crystal & symmetry & case & theory & computed E_gap [eV] \\
\hline
Fe8N & - & slab cut parallel to the (101) plane, about 8 Å thick, with Al for the outermost Fe & DFT (PBEsol) & 0.00 \\
orthorhombic RhIr2Cr(010) slab & Ama2, No. 40 & 9.3 Å film & MS-B86bl & 0.00 \\
triclinic VNbS6 & P-1, No. 2 & - & HSE06+D3(BJ) & 1.11 \\
Ru4FeIr4 & I4/mmm & (101) surface, 3.4 Å film & r2SCAN meta-GGA & 0.00 \\